DFT results

formula & symmetry & method & remark & result \\
\hline
triclinic CuCoIn2Se5 & P1, triclinic & r2SCAN+rVV10 & the magnetic order is undecided & largest atomic moment 1.01 μB; magnetisation 0.01 T; size of the spin polarisation at Fermi level 4 %; lead of parallel spins over the best other order 0.0 meV per magnetic atom \\
tetragonal KSrAs & P4/nmm, tetragonal & a learned potential, on a structure that the potential relaxed and DFT didn't & - & volume by a learned potential, on a structure that it relaxed and DFT didn't 37.38 Å³ per atom; formation energy by a learned potential, on a structure that it relaxed and DFT didn't -0.898 eV per atom; energy above rivals by a learned potential, on a structure that it relaxed and DFT didn't 51 meV per atom \\
monoclinic NaCrP2S6 & P21/c, monoclinic & r2SCAN meta-GGA & - & magnetic moment 0.00 μB per atom \\
cubic Ti4Mn3Ga & Im-3m, cubic & DFT (PBEsol) & - & bulk modulus 176 GPa \\
cubic ZrFeBi & F-43m, cubic & r2SCAN meta-GGA & - & formation energy -0.11 eV per atom \\
monoclinic Rb3K(BF4)4 & Pm, monoclinic & HSE06 hybrid DFT & - & computed band gap 10.38 eV \\
CsCl-type SrTe(211) slab & - & r2SCAN+rVV10 & - & surface energy 0.49 J/m² \\
orthorhombic LaY2GaO6 & Pna21, orthorhombic & r2SCAN meta-GGA & - & volume 14.5 Å³ per atom \\